First-principles data

When TiNbAl2 (I-4m2) is calculated with r2SCAN meta-GGA, the average imaginary part of the interband relative permittivity (800–2500 nm) is 30. When YCr6Si6 (Amm2) is calculated with r2SCAN meta-GGA, the magnetic moment per atom is 0.00 μ_B/atom. When ScMn6Sn4Ge2 (Amm2) is calculated with r2SCAN meta-GGA, the V/N is 17.7 A^3/atom. When YAuAl (Pnma) is calculated with r2SCAN meta-GGA, the mean Y Bader volume is 15.8 Å^3, the mean Au Bader volume is 34.7 Å^3 and the mean Al Bader volume is 11.8 Å^3. We ran r2SCAN meta-GGA on antifluorite sodium monosulfide (Fm-3m) and found that its mean Na Bader volume is 10.2 Å^3 and its mean S Bader volume is 48.3 Å^3. We ran r2SCAN meta-GGA on TiPd5Zn4 (P4/mmm) and found that its d(log moment)/d(log volume) is 0.75 and its bulk modulus is 161 GPa. We ran r2SCAN meta-GGA on ScVFe2 (P4/mmm) and found that its abs(CQ) for V is 0.098 MHz, its highest ν_NQR(V) is 0.021 MHz, its electric field gradient (EFG) Vzz at iron nuclei is -0.26 ×10²¹ V/m² and its η of the EFG at Fe is 0.00. We ran HSE06 hybrid DFT on Ag2FeTeO6 (R-3) and found that its theoretical band gap in one spin channel is 3.02 eV. When FrCuGaF6 (Imma) is calculated with r2SCAN meta-GGA, the electric field gradient (EFG) Vzz at gallium nuclei is 5.56 ×10²¹ V/m², the η of the EFG at Ga is 0.04, the abs(CQ) for Ga is 23.0 MHz and the highest ν_NQR(Ga) is 11.5 MHz. We ran r2SCAN+rVV10 on RbAuUSeS2 (Cmcm) and found that its V/N is 26.9 A^3/atom. When Ag2CdSnSe2S2 (Fmm2) is calculated with r2SCAN+rVV10 shifted to the HSE06 gap, the refractive index for 589 nm light polarised parallel to the a-axis is 2.67, the refractive index along the b axis at 589 nm is 2.81 and the refractive index for 589 nm light polarised parallel to the c-axis is 2.96. When NbNiZn2 (P4/mmm) is calculated with r2SCAN meta-GGA, the average imaginary part of the interband relative permittivity (800–2500 nm) is 32.